With PET-OMat-S (machine-learned potential), we obtain for neutral Mg on the P site in SrMgPd5P2 in P4/mmm (36-atom supercell, elemental reference states) a defect formation enthalpy ΔH_f of 1.19 eV.
With HSE06, we obtain for a neutral Ag interstitial in Y4Ag in I4/m (25-atom cell, Ag-rich) (remark: doubtful: it includes the strain energy of another functional's geometry) a defect formation enthalpy ΔH_f of 0.88 eV.
With HSE06, we obtain for neutral Ge on the Si site (next to 3 Ge and 1 Si) in ordered Ge3.5Si1.5C2 in Cm (42-atom supercell, elemental reference states) (remark: doubtful: it includes the strain energy of another functional's geometry) a defect formation enthalpy ΔH_f of 0.25 eV.
With PBEsol, we obtain for a neutral Ge vacancy defect in TaCuGe in Pnma (24-atom supercell, elemental reference states) a defect formation enthalpy ΔH_f of 2.21 eV.
Calculations on a neutral Sb vacancy (site 5 of 7) in InGa6Sb7 in P1 (28-atom cell, from the pure elements) with rVV10 (remark: doubtful: it includes the strain energy of another functional's geometry) yield a defect formation enthalpy ΔH_f of 1.90 eV.
With PBEsol, we obtain for a neutral Ni vacancy (site 3 of 4) in TaFe2Ni9 in P4/mmm (48-atom cell, from the pure elements) a defect formation enthalpy ΔH_f of 2.03 eV.
With r2SCAN+D3(BJ)-ATM, we obtain for neutral In on the Ga site (site 1 of 2) in ordered In0.5Ga0.5N in Cc (32-atom supercell, elemental reference states) a defect formation enthalpy ΔH_f of 1.10 eV.
Calculations on a neutral Cu vacancy in PdCuIn4 in I422 (24-atom cell, from the pure elements) with r²SCAN yield a defect formation enthalpy ΔH_f of 0.46 eV.